Computed values

We ran RPBE//rev-vdW-DF2 on the reaction Al(iPr-amd)* → Al* + iPr-amd* on Al/Cu-terminated θ-CuAl2(101) (iPr-amd: N,N'-diisopropylacetamidinate) (remark: this method puts whole depositions too far uphill) and found that its ΔE of reaction with adsorbates at infinite separation is 0.71 eV.
We ran HSE06 on a pair made of N replacing C and Cl replacing C in 4H-SiC (4H polytype, charge -1, spin 1/2, on the hexagonal site of C and the hexagonal site of C, about C1 symmetry, nucleus: Si with 4 C at 1.88 to 1.89 Å, 2.68 Å from the atom with the most spin) (remark: rough, as it's sensitive to the k-mesh; the isotropic part lacks core polarization) and found that its smallest-magnitude principal value of the ²⁹Si hyperfine tensor is -28.3 MHz, its ²⁹Si A-tensor principal component of second-largest magnitude is -28.4 MHz and its largest-magnitude principal value of the ²⁹Si hyperfine tensor is -32.7 MHz.